According to PBEsol, LiInSb (P3̄m1) has an elastic stiffness c44 of 21.05 GPa, a Voigt-Reuss-Hill Poisson ratio ν_VRH of 0.266, a polycrystalline longitudinal sound velocity of 3.518 km/s, a polycrystalline shear wave velocity of 1.988 km/s and an elastic Debye temperature θD of 219.2 K.

According to PBEsol, BeAg₂GeO₄ (I4̄) has a K0 of 130 GPa.

At the r²SCAN level, ordered MgSn₀.₅Ge₀.₅N₂ (Pmn2₁) (-0.5% uniaxial strain parallel to [100]) shows a strain energy Es of 0.250 meV/atom and a uniaxial stress (tension positive) of -1.261 GPa.

At the PET-OMat-S (machine-learned potential) level, Mg₂Hg₄Te₅Se (Cm) shows a polycrystalline shear wave velocity of 1.477 km/s and an elastic Debye temperature θD of 150.9 K.

At the HSE06 level, Zn4Sn3GeN8 (P1) (at 10 GPa) shows a calculated E_gap of 1.99 eV.

At the HSE06 level, ordered Hg₀.₂₅Zn₀.₇₅S₀.₅Te₀.₅ (P3m1) shows an atomic volume of 25.8 Å^3/atom.

At the r2SCAN+SOC level, TiRuNiAl (F-43m) (on the lattice of TiRuRhAl) shows an electronic density of states near the Fermi level (within about 0.2 eV) of 0.554 states/eV per atom, a maximum spin magnetic moment on a single atom of 0.508 μB and a maximum on-site orbital magnetic moment (absolute value) of 0.023 μB.

At the HISS level, V₅Al (Cmmm) (external pressure of 10 GPa) shows a wavenumber of the lowest-lying optical phonon at the Brillouin zone centre (negative if imaginary) of 165.1 1/cm.

At the r²SCAN level, CaSnF₆ (C2/m) shows a static dielectric constant κ of 4.4.

According to LDA, TiAsPS6 (R3) has an E_f of -0.55 eV atom⁻¹.

At the r²SCAN level, InN (F-43m) (-1.5% biaxial strain in the (110) plane) shows a strain energy Es of 5.497 meV/atom and an average in-plane stress (σxx + σyy)/2 (tensile > 0) of -3.775 GPa.

At the r²SCAN level, GeTiO₄ (P2/c) shows an elastic Debye temperature θD of 748.3 K.